Computed values

B at the Σ7 (0001) twist GB in hcp Ru, energetically preferred interstitial position, 1.33 nm² of boundary area per solute atom / DFT-r2SCAN (remark: this method missed its lab check) / segregation energy with respect to the interstitial solute in bulk Ru (negative if bound) -1.34 eV
C at the Ru(0001)/TiN(111) coincidence interface with N-terminated TiN, area per solute 1.01 nm², supercell with 16:13 surface cells, rotation angle 13.9°, in-plane strains in TiN of 0.3% and 0.3% / RPBE (remark: not checked against measurements; an idealized interface, with no sites tried inside the TiN) / energy change on moving the solute from an interstitial site in bulk Ru to the most stable segregation site -0.28 eV